Calculated properties

[vdW-DF-C09] Mg₄SSe₂Te [R3m, #160] (remark: doubtful: it includes the strain energy of another functional's geometry): E_form = -1.24 eV per atom
[PBEsol] Zr3NO [R-3]: E_form = -1.95 eV per atom
[PBEsol] BaPb3S4 [P4/mmm]: E_form = -0.94 eV per atom
[r2SCAN] Ta₇NbC₄ [Pm, #6]: E_form = -0.71 eV per atom
[r²SCAN+SOC] AuSn₄Sb [R3̄m, #166]: E_form = 0.07 eV per atom
[AM05] YRh₂GaPb [P4/nmm, #129] (remark: doubtful: it includes the strain energy of another functional's geometry): E_form = -0.49 eV per atom
[LDA] Au₂Ag₃ [P2/m, #10]: E_form = -0.04 eV per atom
[PBEsol] Ac₂La₄O₈IBr [I4/mmm, #139]: E_form = -3.31 eV per atom
[rVV10] SbBTe [R3̄m, #166]: E_form = 0.56 eV per atom
[r2SCAN] Ga₉SnBi₂ [P4/mmm, #123] (remark: doubtful: it includes the strain energy of another functional's geometry): E_form = 0.22 eV per atom
[LDA] RbPtF₆ [R3̄m, #166] (remark: doubtful: it includes the strain energy of another functional's geometry): E_form = -1.95 eV per atom
[SevenNet-0 (machine-learned potential)] LaAuOS [Cmme, #67]: E_form = -2.00 eV per atom
[r2SCAN] NbCoNi [Cmcm, #63]: E_form = -0.13 eV per atom
[WC] NaRuO₃ [R3̄c, #167] (remark: not the ground state; doubtful: it includes the strain energy of another functional's geometry): E_form = -1.39 eV per atom
[MACE-MPA-0 (machine-learned potential)] Ir₅NiSi₆ [C2/m, #12]: E_form = -0.41 eV per atom
[MACE-MPA-0 (machine-learned potential)] NbWMo2Si2Ge6 [Imm2]: E_form = -0.19 eV per atom
[PET-MAD-S 1.6 (machine-learned potential)] In₂Al₃As₄Bi [I4̄m2, #119]: E_form = -0.37 eV per atom
[LAK] NbSnO₄ [Cmmm, #65] (remark: doubtful: it includes the strain energy of another functional's geometry): E_form = -2.40 eV per atom
[MACE-MPA-0 (machine-learned potential)] Zr₄Co₄AlGa [C2/m, #12]: E_form = -0.48 eV per atom
[WC] AuInSn₄ [I4̄m2, #119] (remark: doubtful: it includes the strain energy of another functional's geometry): E_form = 0.00 eV per atom
[MS1] Cs₂AgAuS₂ [P6̄m2, #187], P-6m2 order with 50% unlike pairs (remark: doubtful: it includes the strain energy of another functional's geometry): E_form = -0.61 eV per atom
[PBEsol] KH₂PO₃S [Cm, #8]: E_form = -1.60 eV per atom
[r²SCAN+D3(BJ)] Ta₂Se₅ [Pmmn, #59]: E_form = -0.54 eV per atom
[optPBE-vdW] Pd₂ZrPb₃ [Fmm2, #42]: E_form = -0.17 eV per atom